MgZnO$_{2}$ in P-4m2, #115, (100)-plane biaxial strain: +1% by PBE0@PBE -> calculated band gap 4.39 eV; vs experiment: Mg0.5Zn0.5O (alloy): band gap = 4.5 eV (film, metastable solid solution)